First-principles data

Within HSE06, the (111) surface of L12 Pt3In [Pm-3m] (4.6 Å film) (remark: doubtful: it includes the strain energy of another functional's geometry) is found to have a surface energy of 1.54 J m-2.
The (010) surface of Co₂Pt₂Cu [Imm2] (3.6-Å-thick slab) was studied in HISS (remark: doubtful: it includes the strain energy of another functional's geometry), where its surface energy equals 1.62 J m-2.
The (110) surface of Sr2P2O7 [C2/m] (17.0 Å film) was studied in HSE12s (remark: doubtful: it includes the strain energy of another functional's geometry), where its surface energy equals 0.54 J m-2.
Within MS1, the (010) surface of Ga₂SSeTe [Cm] (3.9-Å-thick slab) (remark: doubtful: it includes the strain energy of another functional's geometry) is found to have a surface energy of 0.23 J m-2.
Within HSE06, the (100) surface of MgCdZnTe₃ [Imm2] (8.9-Å-thick slab) is found to have a surface energy of 0.27 J m-2.
Within HSE06, the (11-20) surface of SrCaAu₂Ga₂ [P-3m1] (6.8-Å-thick slab) (remark: doubtful: it includes the strain energy of another functional's geometry) is found to have a surface energy of 0.97 J m-2.
The (110) surface of K₂NiO₂ [I4/mmm] (11.1-Å-thick slab) was studied in LDA+U, where its surface energy equals 0.34 J m-2.
Within r2SCAN, the (110) surface of TaNbNi [Fmmm] (4.2 Å film) is found to have a surface energy of 2.64 J m-2.
The (11-20) surface of Ru₅Ni₃ [P3m1] (4.0-Å-thick slab) was studied in PBEsol, where its surface energy equals 3.21 J m-2.
The (10-10) surface of TaZn₃ [P6₃/mmc] (11.9-Å-thick slab) was studied in r2SCAN+SOC (remark: doubtful: it includes the strain energy of another functional's geometry), where its surface energy equals 1.96 J m-2.
Within HSE06, the (10-10) surface of ScZn2 [P63/mmc] (13.5 Å film) (remark: doubtful: it includes the strain energy of another functional's geometry) is found to have a surface energy of 1.28 J m-2.
Within optB88-vdW, the (001) surface of La₂CrO₆ [C2/c] (12.0-Å-thick slab) (remark: doubtful: it includes the strain energy of another functional's geometry) is found to have a surface energy of 0.92 J m-2.